1. inverse spinel copper(II) gallate (space group P4122, #91): hybrid DFT (HSE06) theoretical minimum direct energy gap 3.50 eV, mass per unit volume 6.19 g/cm3, energy relative to competing phases 17 meV/atom; vs measured: CuGa2O4 (spinel, Fd-3m): density 6.17 g/cm³ (X-ray density)
2. B2BiFeO6 (space group R-3, #148): r2SCAN+U theoretical minimum direct energy gap 2.30 eV
3. ordered Hg0.25Zn0.75Te (space group Pmc21, #26): hybrid DFT (HSE06) theoretical minimum direct energy gap 1.48 eV, theoretical band gap with SOC 1.24 eV
4. ordered In0.75Al0.25As (space group P-43m, #215): hybrid DFT (HSE06) theoretical minimum direct energy gap 1.04 eV
5. Cd3Zn7Al4Se15 (space group P1): hybrid DFT (HSE06) theoretical minimum direct energy gap 2.88 eV
6. As2CaIn2 (space group P63/mmc, #194): hybrid DFT (HSE06) theoretical minimum direct energy gap 0.55 eV, theoretical band gap with SOC 0.53 eV
7. Br6Cl5Ga6Sb (space group C2, #5): rev-vdW-DF2 theoretical minimum direct energy gap 0.65 eV
8. AuCsHg2Si2Te6 (space group P2/c, #13): r2SCAN+rVV10 theoretical minimum direct energy gap 0.93 eV